compound; system; method; remark; result
amorphous Si3N4, surface groups: 4.3 NH2/nm² + 4.3 NH/nm²; "reaction [C2H2N3]* + MoO2Cl2 → Cl* + [C2H2N3]MoO2Cl at a full inhibitor layer of 1,2,4-triazole (bound by triazole + NH2* → C2H2N3* + NH3; 3.4 per nm²), less one molecule per cell,, surface cell area 1.16 nm², p = 10 Pa"; transition-state theory on rev-vdW-DF2//r2SCAN+rVV10; "not checked against measurements; its edge-sharing tetrahedra may be unusually reactive; one patch of a glass that a learned potential made; the slab has a lower form; with estimated vibrations"; "log10(net TOF / s⁻¹) at 250 °C, without competing reactions -14.7; log10(net TOF / s⁻¹) at 400 °C, without competing reactions -11.7; log10(net TOF / s⁻¹) at 550 °C, without competing reactions -9.7"
amorphous Ta2O5 with 4.7 OH/nm²; reaction O-H* + Ru(chd)(CO)3 → O-Ru(CO)3(chd·H)* (Ru(chd)(CO)3 = tricarbonyl(1,3-cyclohexadiene)ruthenium), surface cell area 1.27 nm², p = 10 Pa; transition-state theory on optB88-vdW//r2SCAN+rVV10; "r2SCAN+rVV10 missed its lab check on sticking probabilities; one patch of a glass that a learned potential made; other bonds change too; the product can fall back, so it assumes a further step that takes 1 s; the slab has a lower form; with estimated vibrations"; "log10(net TOF / s⁻¹) at 150 °C, without competing reactions -5.6; log10(net TOF / s⁻¹) at 250 °C, without competing reactions -7.4; log10(net TOF / s⁻¹) at 350 °C, without competing reactions -8.7; log10(net TOF / s⁻¹) at 450 °C, without competing reactions -9.7"
amorphous SiO2 with 4.1 OH/nm²; "reaction [C4H10O2Si]H* + HfCp(NMe2)3 → [C4H10O2Si]Hf(C5H5)(NMe2)2* + HNMe2 (HfCp(NMe2)3 = (cyclopentadienyl)tris(dimethylamido)hafnium) at a full inhibitor layer of butyltrihydroxysilane (bound by Si(nBu)(OH)3 + H* → SiC4H11O2* + H2O; 2.8 per nm²), less one molecule per cell,, surface cell area 1.45 nm², p = 10 Pa"; transition-state theory on optB88-vdW//r2SCAN+rVV10; "not checked against measurements; one patch of a glass that a learned potential made; the slab has a lower form; with estimated vibrations"; "log10(net TOF / s⁻¹) at 150 °C, without competing reactions 4.1; log10(net TOF / s⁻¹) at 250 °C, without competing reactions 4.1; log10(net TOF / s⁻¹) at 350 °C, without competing reactions 4.0"
bare TiN(100) slab; "reaction Ru(C6H6)(chd) → Ru(chd)* + C6H6* (and then C6H6 leaves to the gas; Ru(C6H6)(chd) = (benzene)(1,3-cyclohexadiene)ruthenium), surface cell area 1.16 nm², p = 10 Pa"; transition-state theory on optB88-vdW//r2SCAN+rVV10; "r2SCAN+rVV10 missed its lab check on sticking probabilities; a higher saddle may lie on the way; an upper limit; the adsorbed molecule has a nearly broken bond"; "log10(net TOF / s⁻¹) at 150 °C, without competing reactions 4.2; log10(net TOF / s⁻¹) at 250 °C, without competing reactions 4.2; log10(net TOF / s⁻¹) at 350 °C, without competing reactions 4.1; log10(net TOF / s⁻¹) at 450 °C, without competing reactions 4.1"
bare Ru(0001); "reaction APTES → C9H22NO3Si* + H* (by C-H scission; APTES = (3-aminopropyl)triethoxysilane), 1.01 nm² cell, gas at 10 Pa"; transition-state theory on r2SCAN+rVV10; "this method missed its lab check on sticking probabilities; crowded by its periodic images; with estimated vibrations"; "log10(net TOF / s⁻¹) at 150 °C, without competing reactions 4.2; log10(net TOF / s⁻¹) at 250 °C, without competing reactions 4.2; log10(net TOF / s⁻¹) at 350 °C, without competing reactions 4.2; log10(net TOF / s⁻¹) at 450 °C, without competing reactions 4.1"
W native oxide, modeled as a-WO3 with 4.1 OH/nm²; "reaction [C2H3O2]* + Ru(tmm)(CO)3 → [C2H3O2]Ru(tmm)(CO)2* + CO (Ru(tmm)(CO)3 = tricarbonyl(trimethylenemethane)ruthenium) at a full inhibitor layer of acetic acid (bound by AcOH + OH* → C2H3O2* + H2O; 3.4 per nm²), less one molecule per cell,, surface cell area 1.46 nm², p = 10 Pa"; transition-state theory on HSE06-D3(BJ)//r2SCAN+rVV10; "not checked against measurements; an unconfirmed saddle; one patch of a glass that a learned potential made; with estimated vibrations"; "log10(net TOF / s⁻¹) at 150 °C, without competing reactions -16.4; log10(net TOF / s⁻¹) at 250 °C, without competing reactions -13.4; log10(net TOF / s⁻¹) at 350 °C, without competing reactions -11.4"
bare (111) face of copper; "reaction [C2H3O2]* + HfCp2Cl2 → Cl* + [C2H3O2]Hf(C5H5)2Cl* (HfCp2Cl2 = dichlorobis(cyclopentadienyl)hafnium) at a full inhibitor layer of acetic acid (bound by AcOH → C2H3O2* + ½ H2; 6.7 per nm²), less one molecule per cell,, surface cell area 1.48 nm², p = 10 Pa"; transition-state theory on optB88-vdW//r2SCAN+rVV10; "not checked against measurements; with estimated vibrations"; "log10(net TOF / s⁻¹) at 150 °C, without competing reactions -6.6; log10(net TOF / s⁻¹) at 250 °C, without competing reactions -5.6; log10(net TOF / s⁻¹) at 350 °C, without competing reactions -5.0"
amorphous HfO2 with 6.7 OH/nm²; "reaction O-H* + HfCp(NMe2)3 → O-Hf(C5H5)(NMe2)2* + HNMe2 (HfCp(NMe2)3 = (cyclopentadienyl)tris(dimethylamido)hafnium) at a full inhibitor layer of (dimethylamino)trimethylsilane (bound by SiMe3(NMe2) + H* → SiC3H9* + C2H7N; 2.5 per nm²), surface cell area 1.19 nm², p = 10 Pa"; transition-state theory on HSE06-D3(BJ)//r2SCAN+rVV10; "not checked against measurements; a surface atom is drawn up, over an unknown barrier; an unconfirmed saddle; one patch of a glass that a learned potential made; other bonds change too; the separated products may be too high; with estimated vibrations"; "log10(net TOF / s⁻¹) at 150 °C, without competing reactions -21.8; log10(net TOF / s⁻¹) at 250 °C, without competing reactions -19.0; log10(net TOF / s⁻¹) at 350 °C, without competing reactions -17.1"
bare (110) face of tungsten; "reaction [O]* + Mo(CO)6 → [O]Mo(CO)5* + CO at a full inhibitor layer of CF3COOH (bound by CF3COOH → C2OF3* + O* + ½ H2; 3.4 per nm²), less one molecule per cell,, surface cell area 1.48 nm², p = 10 Pa"; transition-state theory on optB88-vdW//r2SCAN+rVV10; "not checked against measurements; an upper limit; with estimated vibrations"; "log10(net TOF / s⁻¹) at 150 °C, without competing reactions 3.2; log10(net TOF / s⁻¹) at 250 °C, without competing reactions 3.1; log10(net TOF / s⁻¹) at 350 °C, without competing reactions 3.0"
NH2/OH/NH-terminated amorphous Si2N2O (1.7, 3.4 and 3.4 groups/nm², respectively); "reaction O-H* + Hf(NMe2)4 → O-Hf(NMe2)3* + HNMe2 (with further changes of bonds; Hf(NMe2)4 = tetrakis(dimethylamido)hafnium), surface cell area 1.18 nm², p = 10 Pa"; transition-state theory on HSE06-D3(BJ)//r2SCAN+rVV10; "r2SCAN+rVV10 missed its lab check on sticking probabilities; crowded by its periodic images; its edge-sharing tetrahedra may be unusually reactive; one patch of a glass that a learned potential made; other bonds change too; the adsorbed molecule has a nearly broken bond; the slab has a lower form; with estimated vibrations"; "log10(net TOF / s⁻¹) at 150 °C, without competing reactions 4.1; log10(net TOF / s⁻¹) at 250 °C, without competing reactions 2.6; log10(net TOF / s⁻¹) at 350 °C, without competing reactions 0.7; log10(net TOF / s⁻¹) at 450 °C, without competing reactions -0.6"
H/Si(110) (1 H on each first-layer Si); reaction Si-H* + SiCl4 → Si-Cl* + SiHCl3, surface cell area 1.25 nm², p = 10 Pa; transition-state theory on rev-vdW-DF2//r2SCAN+rVV10; this method missed its lab check on sticking probabilities; "log10(net TOF / s⁻¹) at 150 °C, without competing reactions -18.7; log10(net TOF / s⁻¹) at 250 °C, without competing reactions -15.1; log10(net TOF / s⁻¹) at 350 °C, without competing reactions -12.6; log10(net TOF / s⁻¹) at 450 °C, without competing reactions -10.8"
amorphous Al2O3 with 7.2 OH/nm²; "reaction O-H* + Ru(EtCp)2 → O-Ru(EtCp)* + EtCpH (Ru(EtCp)2 = bis(ethylcyclopentadienyl)ruthenium) at a full inhibitor layer of acetylacetone (enol) (bound by Hacac + OH* → C5H7O2* + H2O; 3.6 per nm²), surface cell area 1.11 nm², p = 10 Pa"; transition-state theory on rev-vdW-DF2//r2SCAN+rVV10; "not checked against measurements; crowded by its periodic images; from a constrained structure, not a true saddle; one patch of a glass that a learned potential made; the final products' energy is unknown; the slab has a lower form; with estimated vibrations"; "log10(net TOF / s⁻¹) at 150 °C, without competing reactions -51.0; log10(net TOF / s⁻¹) at 250 °C, without competing reactions -41.8; log10(net TOF / s⁻¹) at 350 °C, without competing reactions -35.4"
bare (110) face of molybdenum; "reaction SiMe2(C2H4CF3)(NMe2) → C7H15F3NSi* + H* (by C-H scission; SiMe2(C2H4CF3)(NMe2) = (dimethylamino)dimethyl(3,3,3-trifluoropropyl)silane), surface cell area 1.12 nm², p = 10 Pa"; transition-state theory on optB88-vdW//r2SCAN+rVV10; "r2SCAN+rVV10 missed its lab check on sticking probabilities; assumes that the H is carried off"; "log10(net TOF / s⁻¹) at 150 °C, without competing reactions 4.3; log10(net TOF / s⁻¹) at 250 °C, without competing reactions 4.2; log10(net TOF / s⁻¹) at 350 °C, without competing reactions 3.9; log10(net TOF / s⁻¹) at 450 °C, without competing reactions 3.2"